Calculated properties

SiF<sub>2</sub> adsorbed on the Mo (111) facet
functional: rev-vdW-DF2
zero-point energy change on adsorption: 0.03 eV
net Bader charge on the adsorbate: -0.79 e
work function change on adsorption (one adsorbate per 1.2 nm²): 0.26 eV
highest harmonic wavenumber of the adsorbate: 564 cm-1